First-principles data

cubic Ir3PtSn8 (Pm-3m, no. 221) / MACE-MPA-0 (machine-learned potential) / formation enthalpy -0.35 eV atom⁻¹
monoclinic Mg4Se3Te (Cm, no. 8), uniaxial [010] strain of +1%, laterally clamped / r²SCAN / calculated smallest valence-to-conduction band gap at the same k-point 2.693 eV